DFT results

At the DFT (r2SCAN) level, Sc substituting for Lu in LuInTa2O8 in P2 (1 in 4) shows an a-axis length of 4.905 Å, a b lattice parameter of 5.759 Å, a cell length c of 5.174 Å, a doped-site bond distance d_avg, averaged over the 6 nearest neighbours of 2.136 Å and a relative change in mean atomic volume of -0.828 %.

At the DFT-PBEsol level, ordered Sn0.5Ge0.5 in P63mc, no. 186 shows an a-axis length of 4.311 Å and a cell length c of 7.092 Å.

At the DFT-PBEsol level, FeNiB2 in Pmn21, no. 31 shows an a-axis length of 3.070 Å, a b lattice parameter of 5.097 Å, a cell length c of 3.931 Å, a ρ of 7.351 g cm⁻³, a ⟨dNN⟩ of 1.959 Å and a min. internuclear distance of 1.852 Å.

At the DFT-PBE level, GaAlNP in R3m, no. 160 shows an a-axis length of 3.474 Å and a cell length c of 17.98 Å.

At the DFT-PBE level, TiTa2Si6 in C222, no. 21 shows an a-axis length of 4.770 Å, a b lattice parameter of 8.292 Å, a cell length c of 6.597 Å, a ρ of 7.360 g cm⁻³, a ⟨dNN⟩ of 2.572 Å and a min. internuclear distance of 2.554 Å.

At the DFT-PBEsol level, CaMgGe2Si2 in R3m shows an a-axis length of 3.842 Å and a cell length c of 29.52 Å.

According to DFT-PBE, CSi3 in Fmm2, no. 42 has an a-axis length of 3.400 Å, a b lattice parameter of 8.892 Å and a cell length c of 8.318 Å.

At the DFT-PBEsol level, RuCoSi2 in P21 shows an a-axis length of 4.569 Å, a b lattice parameter of 4.571 Å, a cell length c of 4.576 Å, a ρ of 7.513 g cm⁻³, a ⟨dNN⟩ of 2.330 Å and an angle between the a and c axes of the conventional cell of 90.20 deg.

According to DFT (r2SCAN), scandium at the hafnium position in HfTiGe2Si2 in F222, no. 22 (25% Sc-doped) has an a-axis length of 5.025 Å, a b lattice parameter of 8.626 Å, a cell length c of 8.833 Å, a doped-site bond distance d_avg, averaged over the 10 nearest neighbours of 2.800 Å and a relative change in mean atomic volume of 0.300 %.

At the DFT-PBEsol level, NiTeSe in P3m1, no. 156 shows an a-axis length of 3.696 Å and a cell length c of 4.897 Å.

At the DFT (r2SCAN) level, tin at the aluminum position (6-fold site) in andalusite (Al2SiO5) (site fraction 1/8) shows an a-axis length of 7.834 Å, a b lattice parameter of 7.977 Å, a cell length c of 5.733 Å, a doped-site bond distance d_avg, averaged over the 6 nearest neighbours of 2.186 Å and a relative change in mean atomic volume of 4.910 %.

According to DFT (LDA), tin at the tantalum position in TiTaNbC3 in P3m1, no. 156 (site fraction 1/4) has an a-axis length of 3.108 Å, a cell length c of 7.606 Å, a doped-site bond distance d_avg, averaged over the 6 nearest neighbours of 2.242 Å and a relative change in mean atomic volume of 1.544 %.

According to DFT-PBEsol, InGaPAs in Cm, no. 8 has an a-axis length of 13.44 Å, a b lattice parameter of 4.066 Å, a cell length c of 7.090 Å and an angle between the a and c axes of the conventional cell of 99.80 deg.

According to DFT-PBEsol, phosphorus at the oxygen position (next to 2 Cd and 4 Mg) in Mg2CdO3 in C2/m, no. 12 (5.56% P-doped) has an a-axis length of 13.87 Å, a b lattice parameter of 3.147 Å, a cell length c of 6.344 Å, a doped-site bond distance d_avg, averaged over the 6 nearest neighbours of 2.421 Å and a relative change in mean atomic volume of 4.992 %.

According to DFT (r2SCAN), Mo substituting for Ti in TiS in P63/mmc (1 in 18) has an a-axis length of 3.266 Å, a cell length c of 6.403 Å, a doped-site bond distance d_avg, averaged over the 6 nearest neighbours of 2.491 Å and a relative change in mean atomic volume of -0.217 %.

According to DFT (r2SCAN), Ga3PAs2 in Imm2, no. 44 has an a-axis length of 3.955 Å, a b lattice parameter of 11.86 Å, a cell length c of 5.592 Å, a ρ of 4.937 g cm⁻³, a ⟨dNN⟩ of 2.393 Å and a min. internuclear distance of 2.363 Å.

At the rev-vdW-DF2 level, Ge2BiSb3Te8 in Cm, no. 8 shows an a-axis length of 27.76 Å, a b lattice parameter of 4.292 Å, a cell length c of 7.444 Å, a ρ of 6.544 g cm⁻³, a ⟨dNN⟩ of 2.977 Å and an angle between the a and c axes of the conventional cell of 95.20 deg.

According to DFT-PBE, ZnCo2S4 in Fd-3m, no. 227 has an a-axis length of 9.638 Å.

According to DFT-PBE, TaCo2Ag in P4/mmm, no. 123 has an a-axis length of 4.021 Å, a cell length c of 3.377 Å, a ρ of 12.37 g cm⁻³, a ⟨dNN⟩ of 2.626 Å and a mean Ag–neighbor distance (12 nearest neighbors) of 2.698 Å.

According to DFT-PBEsol, nitrogen at the oxygen position (next to 2 Hf and 1 Sn) in HfSnO4 in I41md, no. 109 (6.25% N-doped) has an a-axis length of 6.814 Å, a cell length c of 6.431 Å, a doped-site bond distance d_avg, averaged over the 3 nearest neighbours of 2.123 Å and a relative change in mean atomic volume of 1.005 %.

In experiments on SiO2 (P6422), a = 5.01, c = 5.47 Å (high quartz (hexagonal), high-temperature form) and the density is 2.533 g/cm³ (β-quartz). At the DFT (r2SCAN) level, β-quartz silica shows an a-axis length of 5.062 Å, a cell length c of 5.544 Å, a ρ of 2.433 g cm⁻³, a ⟨dNN⟩ of 1.609 Å and a mean Si–neighbor distance (4 nearest neighbors) of 1.609 Å.

According to DFT-PBEsol, titanium at the tantalum position in ordered Ta0.5Nb0.5P in Imm2, no. 44 (11.1% Ti-doped) has an a-axis length of 3.301 Å, a b lattice parameter of 3.319 Å, a cell length c of 11.30 Å, a doped-site bond distance d_avg, averaged over the 6 nearest neighbours of 2.497 Å and a relative change in mean atomic volume of -0.146 %.

According to DFT-PBEsol, GaBAsSb in R3m, no. 160 has an a-axis length of 3.843 Å and a cell length c of 19.10 Å.

According to DFT-PBEsol, sulfur at the arsenic position (site 2 of 2) in In3NAs2 in P3m1, no. 156 (12.5% S-doped) has an a-axis length of 4.024 Å, a cell length c of 10.06 Å, a doped-site bond distance d_avg, averaged over the 4 nearest neighbours of 2.604 Å and a relative change in mean atomic volume of -0.533 %.